DFT results

formula & symmetry & functional & volume [Å³/atom] \\
\hline
CsPdBr$_{3}$ (cesium palladium bromide) & C2/m & PET-OMat-S (machine-learned potential) & 40.7 \\